Computed values

[r2SCAN] InNa3O2 [Pmmm, #47], substitutional Cd impurity at the In site (Cd_In), 1 in every 4 substituted: substitution energy = 0.20 eV
[MACE-MPA-0+D3(BJ) (machine-learned potential)] AlSe [C2/m, #12], two-dimensional structure, 1-layer-thick film: cleavage energy = 0.28 J/m2
[r2SCAN] Ge2Sc2SeTe4 [Cm], Zn substituting for Sc (next to 2 Se and 4 Te), 1 in 8: lattice constant a = 13.34 Å, lattice constant b = 5.821 Å, lattice constant c = 9.319 Å, mean distance from the doped site to its 6 nearest neighbours = 2.965 Å, change in volume per atom = 0.318 %
[LDA] Ba2N [R-3m], (11-20) surface, 7.9 Å film (remark: doubtful): work function = 0.71 eV
[MS2] Ti3V2Si3 [P63/mcm, #193], substitutional W impurity at the vanadium site (W_V), 1 in every 8 substituted: density of states within about 0.4 eV of the Fermi level = 0.631 states/eV per atom
[PBE] defect chalcopyrite CdAl2Te4 [I-4], In substituting for Cd, 1 in 5: lattice constant a = 6.320 Å, lattice constant c = 11.90 Å, mean distance from the doped site to its 4 nearest neighbours = 2.983 Å, change in volume per atom = 1.137 %
[PBEsol] GaAlAsSb [Pmm2, #25], substitutional Zn impurity at the Ga site (Zn_Ga), 1 in every 8 substituted: lattice constant a = 4.149 Å, lattice constant b = 4.153 Å, lattice constant c = 5.964 Å, mean distance from the doped site to its 4 nearest neighbours = 2.524 Å, change in volume per atom = -0.442 %
[PBEsol] CuPt-ordered InGaSb2 (11-20), 4.5 Å thin film: ionization potential = 4.86 eV
[PBEsol] Ge2SiC [Cm, #8]: density of states within about 0.4 eV of the Fermi level = 0.216 states/eV per atom
[PBE+D3(BJ)] Mo2S3Se [Cm], sheet, 2 layers: cleavage energy = 0.56 J/m2
[r2SCAN] RuCoGeSi [P21], (100) surface, 4.6 Å film: calculated band gap = 0.00 eV
[r2SCAN+rVV10] In2BrI (010) [Amm2, #38], 9.3 Å thin film: ionization potential = 5.05 eV
[r2SCAN] In3Al3AsPSb4 [Cm, #8] (remark: doubtful: it includes the strain energy of another functional's geometry): energy of mixing from In3Al3As2Sb4 and In3Al3P2Sb4 in the Cm structure = 0.213 meV/atom
[SevenNet-l3i5 (machine-learned potential)] cuprite-type Ag2O: formation energy = -0.09 eV/atom [measured: formation enthalpy = -31.05 kJ/mol (298.15 K)]
[r2SCAN] KIF4 [Fmmm, #69], substitutional Te impurity at the I site (Te_I), 1 in every 4 substituted (remark: doubtful): substitution energy = -1.28 eV
[PBEsol] BaTi2As2O [P4/mmm, #123], substitutional Mn impurity at the Ti site (Mn_Ti), 1 in every 8 substituted: density of states within about 0.4 eV of the Fermi level = 0.587 states/eV per atom, spin polarisation near the Fermi level = -4.52 %, net spin moment of the cell = 1.532 μB, largest spin moment on one atom = 2.751 μB